Calculated properties

RPBE gives C solute in an interstitial site of the asymmetric Σ17 (61.9°) (1 -5 5)/(-7 -1 1) grain boundary of bcc Mo (site ranked 61 of 64 by stability with a machine-learned interatomic potential (1 = most stable), 0.71 solute atoms/nm²) (remark: not checked against measurements) a binding energy relative to the solute's most stable bulk Mo site, negative when bound of -0.06 eV.